Simulation summary

According to r2SCAN meta-GGA, Nb2VAlO8 (Cm, no. 8) (non-spin-polarized) has a computed band gap of 0.00 eV.
According to HSE06 hybrid DFT, YMg2SbO6 (R3, no. 146) (sheared by +1.2% between the [0001] and [1-100] axes) has a ⟨d_NN⟩ of 2.021 Å, a d_min(Mg–first shell) of 2.015 Å and a maximum distance from Mg to its first-shell neighbors of 2.243 Å.
According to rVV10, Hf5SSe9 (P3m1) has a lowest optical-branch frequency at the BZ center (negative for an imaginary mode) of 12.30 cm⁻¹.
At the vdW-DF level, CoRu4Mo3 (Cmm2, no. 35) shows a formation energy from the elements of 0.09 eV per atom.
At the PET-OMat-S (machine-learned potential) level, Fe2CaC2 (I4/mmm, no. 139) shows a compression modulus of 113 GPa.
At the DFT (PBEsol) level, Ga2Nb2Fe (P4/mbm, no. 127) shows a formation energy from the elements of -0.19 eV per atom.
At the DFT-LDA level, ZnRu4Ni2Hf (Amm2, no. 38) (-2.25% equibiaxial strain in (001)) shows an electronic DOS in a window of about ±0.2 eV centered on the Fermi energy of 0.906 states/eV per atom.
At the SOGGA level, Pd15CoMn4 (P4/mmm, no. 123) shows a computed band gap of 0.00 eV.
According to HSE06 hybrid DFT, CdAgSbS4 (C2, no. 5) (C2 site ordering) has a V/N of 27.4 Å3/atom.
At the HSE06+D3(BJ) level, TiZrSe6 (P-1, no. 2) shows a V/N of 21.3 Å3/atom.
At the DFT-LDA level, AuFe4GeC2 (P-6m2, no. 187) shows a magnetic moment per atom of 0.48 μB/atom.
According to DFT (PBEsol), W2NiPt (Pmmm) (remark: without LO-TO splitting) has a highest Γ-point phonon frequency of 223 cm⁻¹.
At the MEAM (force field) level, PdV5 (C2/m, no. 12) (remark: doubtful: it relaxed to a cell whose proportions differ from the given one's by over 8%) shows a compression modulus of 175 GPa.
At the r2SCAN meta-GGA level, Pt2CoW (P4/mmm, no. 123) (remark: not the ground state) shows an electronic DOS in a window of about ±0.2 eV centered on the Fermi energy of 0.871 states/eV per atom, an average Fermi velocity of 3.154 10⁵ m/s, a spin polarization near the Fermi level of 12.47 % and a max. atomic spin moment m_s of 1.678 μB.
At the r2SCAN meta-GGA level, ZnSc2GdN (P4/mmm, no. 123) shows an electronic DOS in a window of about ±0.2 eV centered on the Fermi energy of 0.658 states/eV per atom, a spin polarization near the Fermi level of -34.70 %, a Voigt–Reuss–Hill shear modulus of 64.76 GPa, a Young's modulus (Voigt–Reuss–Hill average) of 159.5 GPa, a C11 of 175.7 GPa and a C12 of 86.28 GPa.
According to DFT-LDA, Hf2ZrN (P4/nmm, no. 129) (remark: doubtful: it includes the strain energy of another functional's geometry) has a formation energy from the elements of -1.09 eV per atom.
At the N12 level, FeCoLa2Si4 (Amm2, no. 38) shows a formation energy from the elements of -0.91 eV per atom.
According to r2SCAN meta-GGA, Tc3Si2Te6 (P-31c, no. 163) (remark: doubtful: a missing or small moment may come from starting with too little spin, or none) has an electronic DOS in a window of about ±0.4 eV centered on the Fermi energy of 0.574 states/eV per atom.
According to PET-MAD-S 1.6 (machine-learned potential), MoSr3S6 (C2/m, no. 12) (remark: without LO-TO splitting) has a highest Γ-point phonon frequency of 412 cm⁻¹.
At the PET-MAD-S 1.6 (machine-learned potential) level, Ta4Ru5Ag (C2/m) shows a formation energy from the elements of -0.25 eV per atom.
According to MACE-MPA-0 (machine-learned potential), Ga2CuIr2FeTi2 (P-4m2, no. 115) has a C44 of 91.23 GPa, a ν_VRH of 0.378, a longitudinal sound speed in the polycrystalline material of 4.966 km s⁻¹, a transverse sound velocity v_t of the polycrystalline aggregate of 2.200 km s⁻¹ and a Debye temperature Θ_D from the average sound velocity of 308.7 K.
According to MACE-MPA-0 (machine-learned potential), ZrSiC2 (P3m1, no. 156) (+1.5% equibiaxial strain in (0001)) has a strain-induced change in total energy of 3.827 meV atom⁻¹ and a mean biaxial stress (tension positive) of 3.064 GPa.
At the PBEsol+DMFT level, NiIrMnTa (Pmmm, no. 47) (using the VMnIrNi cell parameters) shows a max. long-lived d moment (PM state) of 1.133 μB, a largest unscreened (instantaneous) d-shell local moment of 2.185 μB and an effective mass enhancement of 2.270.
At the MACE-MPA-0 (machine-learned potential) level, AlRh3Gd2 (R-3m, no. 166) shows a C44 of 30.86 GPa, a ν_VRH of 0.345, a longitudinal sound speed in the polycrystalline material of 4.356 km s⁻¹, a transverse sound velocity v_t of the polycrystalline aggregate of 2.122 km s⁻¹ and a Debye temperature Θ_D from the average sound velocity of 268.7 K.